DFT results

formula & space group & functional & result \\
\hline
AuPd$_{6}$W & P4/mmm & r2SCAN & field gradient Vzz (W) 0.22 ×10²¹ V/m²; field gradient Vzz (Au) 6.22 ×10²¹ V/m²; field gradient's asymmetry (Au) 0.00; quadrupole coupling size (Au) 82.3 MHz; highest NQR line (Au) 41.1 MHz \\
IrCoY$_{4}$ & C2/c & r2SCAN & field gradient Vzz (Ir) 14.3 ×10²¹ V/m²; field gradient's asymmetry (Ir) 0.33 \\